With PBEsol, we obtain for CuCoZr₂ (space group Pm, No. 6) a density of states within about 0.2 eV of the Fermi level of 0.909 states/eV per atom, a mean Fermi velocity of 2.293 10⁵ m/s, a shear modulus (Hill average) of 27.45 GPa, a Young's modulus (Hill average) of 77.54 GPa, a Poisson's ratio (Hill average) of 0.412 and a longitudinal speed of sound in a polycrystal of 4.880 km/s.
With HSE06@PBE, we obtain for cubic germanium monotelluride (space group Fm-3m, No. 225) a computed smallest direct gap of 0.602 eV.